DFT results

Task: estimate the r2SCAN result for Cl substitutional for Cu at the θ-CuAl2 (211) twin boundary (1 solute atom per 0.74 nm²) (remark: not checked against measurements).
Answer: change in ideal work of separation per segregant atom, Rice-Wang thermodynamic model, segregant at its most favourable site on either fracture surface (negative if embrittling) -3.71 eV, areal change in separation energy caused by the solute, for the most favorable site on either fracture surface -0.81 J/m2 and E_seg^FS (substitutional in bulk CuAl2 → lowest-energy site on either fracture surface, negative = bound) -4.34 eV

Q: What does HSE06//r²SCAN+rVV10 give for the reaction HCl(g) → HCl(surface, split or whole) on originally adsorbate-free (111) facet of bixbyite In2O3 after an uptake of 10.1 HCl per nm² (1.78 nm^2 surface supercell) (remark: not checked against measurements; a rebuilt layer, which a real surface needn't reach)?
A: The mean energy of reaction for building up this coverage from zero is -1.15 eV and the mean energy of reaction for raising the coverage from 6.8 per nm² to this value is -0.67 eV.

Task: estimate the r²SCAN+rVV10 result for 3-hexyne adsorbed on clean Co(0001) surface (simulation cell cross-section 0.84 nm²).
Answer: molecular ΔE_ads (negative for binding) -3.16 eV

Task: estimate the PBEsol result for Sc-doped wurtzite GaN with Sc on 16.7% of cation sites (no applied stress, one quasirandom Ga40Sc8N48 supercell, lowest-energy route found for polarity inversion of 48 f.u., path unconstrained) (remark: not checked against measurements).
Answer: transition-state energy for polarization switching, relative to the initial polar state 96.2 meV per formula unit

Q: What does CCSD(T)//ωB97X-D3(BJ) give for the SeBr⁻ + H dissociation channel of electron attachment to an isolated SeHBr molecule (remark: not checked against measurements)?
A: The thermochemical reaction threshold ΔE(0 K) is 0.53 eV.

Task: estimate the HSE06 ΔSCF on HSE06+D3(BJ) geometries result for an O atom (bonded to 2 Hf at 1.99 to 2.02 Å with an angle of 153°; 1.7 Å from the defect's centre; 2.4 Å into the amorphous HfO2 from the interface) at an O vacancy (charge +2; 2.1 Å into the amorphous HfO2 from the interface) in a stack of amorphous HfO2 on monolayer MoS2 (remark: atoms' shifts narrowly missed their lab check; one small model of the interface; not converged with the cell's size).
Answer: O 1s chemical shift relative to the same atom in the absence of the defect 0.28 eV

Q: What does ωB97X-D3(BJ) give for gaseous AsO (name: arsenic monoxide)?
A: The interatomic distance d(As-O) is 1.611 Å.

Q: What does PBE0-D3(BJ)//ωB97X-D3(BJ) give for gaseous ZnEt(OtBu) (name: (tert-butoxo)(ethyl)zinc) (remark: not checked against measurements)?
A: The ionisation energy (vertical) is 8.85 eV and the IE_ad is 8.46 eV.